First-principles data

AlN(10$\bar{1}$0) with all top-layer Al and N atoms singly terminated by OH and H, respectively, etch step *Al + *NH + HCl(g) + H2O(g) → *Al-Cl + *NH-H + H2O(g) (HCl splitting its H-Cl bond over Al and NH, with H2O as the proton's relay), 0.93 nm² supercell / r2SCAN+rVV10 (remark: not checked against measurements; a higher saddle may lie on the way; a lower path may exist; the saddle covers only a later part of the step; the saddle covers only part of the step; the surface is metastable, as it has a lower form) / reverse barrier (from the adsorbed products): 0.14 eV
SiO$_2$(101) (α-cristobalite, 4.9 single silanols/nm²), reaction In-O-H* + ZnEt2 → In-O-ZnEt* + C2H6 (next cycle's ligand exchange; following O-H* + InMe3 → O-InMe2* + CH4 and then O-InMe2* + H2O → O-InMe(OH)* + CH4 and then O-InMe(OH)* + H2O → O-In(OH)2* + CH4; the grafted In is bonded to one O and one OH of the surface), 1.63 nm² surface cell / r2SCAN+rVV10 (remark: this method missed its lab check on barriers; other bonds change too; the starting surface has a lower form) / reverse barrier (from the adsorbed products): 1.62 eV